We ran rev-vdW-DF2 on O on S's site beside a vacancy of S across the layer in free-standing monolayer 2H-MoS2 (remark: not checked against measurements) and found that its binding energy (positive if they attract) (between neutral defects) is 0.10 eV.
We ran rev-vdW-DF2 on diffusion of the Sc self-interstitial along the coincidence interface of Al3Sc(111) with two sheets of graphene (surface cell ratio 3:16, relative rotation 30°, residual graphene strain 1.8% / 1.8%) (remark: the same calculation in r2SCAN missed its lab check; an idealized interface) and found that its migration barrier (along [10-1]) is 0.81 eV and its migration barrier (along [-12-1]) is 0.81 eV.
We ran binary-encounter-Bethe (BEB) theory on Hartree-Fock orbitals with an ωB97M-V threshold on gaseous Mg(vinyl)Cl (name: chloro(vinyl)magnesium) (remark: not checked against measurements) and found that its total electron-impact ionization cross section at 10 eV is 0.00418 Å², its total electron-impact ionization cross section at 12 eV is 0.503 Å², its total electron-impact ionization cross section at 15 eV is 2.12 Å², its total electron-impact ionization cross section at 20 eV is 4.76 Å², its total electron-impact ionization cross section at 30 eV is 8.11 Å² and its total electron-impact ionization cross section at 50 eV is 10.5 Å².
When Sc_Si in beta-Si3N4 (P63/m, #176) (ground-state configuration in each charge state) is calculated with HSE06 (remark: not checked against measurements), the transition level above valence band (0/-1) is 0.59 eV, the pressure coefficient of the transition level's height above the valence band (0/-1) is -1 meV/GPa and the pressure coefficient of the transition level's depth below the conduction band (0/-1) is 15 meV/GPa.
When an O vacancy (charge 0; 4.2 Å into the amorphous HfO2 from the interface; nearest its centre are Hf at 2.0 Å, Hf at 2.1 Å and Hf at 2.3 Å) in a stack of HfO2 on (001)-oriented Si is calculated with PBEsol on HSE06 geometries (remark: atoms' shifts narrowly missed their lab check; one small model of the interface), the initial-state Hf 4f binding-energy shift caused by the defect (one atom 2.0 Å from the defect's centre) is -0.05 eV, the initial-state Hf 4f binding-energy shift caused by the defect (one atom 2.1 Å from the defect's centre) is 0.21 eV, the initial-state Hf 4f binding-energy shift caused by the defect (one atom 2.3 Å from the defect's centre) is -0.25 eV, the initial-state O 1s binding-energy shift caused by the defect (mean over 2 atoms 2.6 Å from the defect's centre) is 0.09 eV, the initial-state O 1s binding-energy shift caused by the defect (one atom 2.7 Å from the defect's centre) is 0.06 eV and the initial-state O 1s binding-energy shift caused by the defect (one atom 2.8 Å from the defect's centre) is 0.06 eV.
When a shorted capacitor of tetragonal (P4mm) PbTiO3 (001) between RuO2-ended SrRuO3(001) electrodes (21 cation planes thick, ending in PbO, cubic perovskite SrRuO3 strained to fit the film, abrupt single-domain model) is calculated with LDA on r2SCAN+rVV10 geometries (remark: not checked against measurements; carriers spilled into the film in r2SCAN+rVV10, so barriers and fields reflect a pinned band edge, not the interface), the out-of-plane electric field in the film (negative if it opposes the polarization) is -2.9 MV/cm.
When N-for-O substitution at the (100)-plane 180° ferroelectric domain wall in o-phase (Pca2_1) HfO2 (wall without tetragonal-mode reversal or polar-layer shift, moving with O kept inside its metal tetrahedron, one q = -1 defect per 51 Å² of wall, located at (0.25, 0.25, 0.25) in the non-polar parent cell, 4-fold O site) is calculated with HSE06 on r2SCAN+rVV10 geometries (remark: not checked against measurements; the fixed cell favours places midway through a step; depends on the cell's width; uncorrected for its images' field, which can attract the wall), the barrier for the wall to step through the defect (easier direction) is 0.374 eV, the barrier for the wall to step through the defect (harder direction) is 0.376 eV, the highest overall climb for the wall to pass the defect (easier direction) is 0.422 eV and the highest overall climb for the wall to pass the defect (harder direction) is 0.464 eV.
When the electron-induced heterolytic cleavage NiOCl → NiCl⁺ + O⁻ in the gas phase is calculated with ωB97M-V//ωB97X-D3(BJ) (remark: not checked against measurements; unsure, as CCSD(T) disagrees), the thermochemical threshold energy at 0 K is 10.98 eV.
When an O atom (bonded to N) of intact adsorbed NO on adsorbate-free Cu (111) facet (adsorbed at an areal density of 1.14/nm²) is calculated with r2SCAN ΔSCF on r2SCAN+rVV10 geometries, the core-level O 1s binding energy (from the Fermi level, calibrated to one measured line) is 530.51 eV.
We ran B2GP-PLYP-D3(BJ)//ωB97X-D3(BJ) on the gas-phase electron-impact dissociative ionization e + LaBr2 → LaBr⁺ + Br + 2e (remark: not checked against measurements) and found that its thermochemical threshold energy at 0 K is 10.35 eV.
We ran RPBE at r2SCAN's lattice on the H_i–N_O center in sapphire (Al2O3) (C1-symmetric defect with net charge +1) and found that its distance H···O (to the nearest acceptor that the defect's H faces) is 1.831 Å and its bond length N-H (at the defect) is 1.034 Å.
When hydrogen interstitial (H_i) in amorphous Ga-Zn oxide with Ga:Zn = 2:1 is calculated with r2SCAN (remark: a learned potential made the glass; not checked against measurements; some of its traps are shallow in r2SCAN, and may ionise in a larger cell), the standard deviation over sites of the energy as a hydroxyl beside two trapped electrons less that as a hydride (charge -1) is 0.37 eV.